With HSE06, we obtain for KScO₂ (P6₃/mmc) a calculated smallest valence-to-conduction band gap at the same k-point of 6.034 eV.